Computed values

When hexagonal Ga12BaO19 [P63mc] is calculated with DFT (r2SCAN), the Raman shift of the strongest line is 659 cm^-1, the area fraction of the most intense Raman line in per cent is 14, the scattering efficiency per unit path length and solid angle of the strongest Raman peak is 25 ×10⁻⁹ per cm per sr, the summed Raman efficiency ΣS_i (all peaks) is 180 ×10⁻⁹ per cm per sr and the Tr(ε∞)/3 is 3.94.

We ran r2SCAN+rVV10 and r2SCAN on orthorhombic Ca2GeS4 [Pnma] and found that its Raman shift of the strongest line is 372 cm^-1, its area fraction of the most intense Raman line in per cent is 33, its scattering efficiency per unit path length and solid angle of the strongest Raman peak is 440 ×10⁻⁹ per cm per sr, its summed Raman efficiency ΣS_i (all peaks) is 1300 ×10⁻⁹ per cm per sr and its Tr(ε∞)/3 is 4.33.

When α-B2O3 [P3121] is calculated with DFT (r2SCAN), the Raman shift of the strongest line is 217 cm^-1, the area fraction of the most intense Raman line in per cent is 19, the scattering efficiency per unit path length and solid angle of the strongest Raman peak is 18 ×10⁻⁹ per cm per sr, the summed Raman efficiency ΣS_i (all peaks) is 96 ×10⁻⁹ per cm per sr and the Tr(ε∞)/3 is 2.69.

We ran DFT (r2SCAN) on triclinic BaGeB2S6 [P1] and found that its Raman shift of the strongest line is 366 cm^-1, its area fraction of the most intense Raman line in per cent is 24, its scattering efficiency per unit path length and solid angle of the strongest Raman peak is 960 ×10⁻⁹ per cm per sr, its summed Raman efficiency ΣS_i (all peaks) is 3900 ×10⁻⁹ per cm per sr and its Tr(ε∞)/3 is 5.73.